r²SCAN gives the (100) surface of Pt7AlGe2 (space group I4/mmm) (4.0 Å film) a surface energy of 1.7 J/m2.
LDA predicts that a neutral In vacancy (next to 3 As and 1 S) in In$_{5}$As$_{3}$S$_{3}$ (space group #6) (33-atom cell) (remark: doubtful: the moment doesn't fit the electron count, so bands are partly filled on this k-mesh) has a net spin moment of the cell of 0.556 μB and a largest spin moment on one atom of 0.131 μB.